Formula & Space group & Method & Result \\
\hline
hexagonal ZrLa3As5 & P63/mcm & r2SCAN meta-GGA & net spin moment 0.00 μB/atom \\
orthorhombic BeSiN2 & Pna21 & an optimally tuned hybrid (PBE-based) & calculated lowest direct band gap minus fundamental band gap from the optimally tuned hybrid 0.17 eV; tuned amount of Fock exchange in the short range 29.9 %; ⟨r²⟩ − ⟨r⟩² of the Wannier function used for tuning 1.20 Å² \\